First-principles data

Mg6SbAsN2 (P4/mmm)
functional: a search for surface states (r²SCAN+rVV10)
remark: may differ on a face or cut of like energy
computed part of the gap that surface states fill: 0.37 eV
computed reach of filled surface states into the gap: 0.00 eV
computed reach of empty surface states into the gap: 0.37 eV

Be₂MgTe₄Zn (I4̄)
functional: a search for surface states (r²SCAN)
computed part of the gap that surface states fill: 0.15 eV
computed reach of filled surface states into the gap: 0.00 eV
computed reach of empty surface states into the gap: 0.15 eV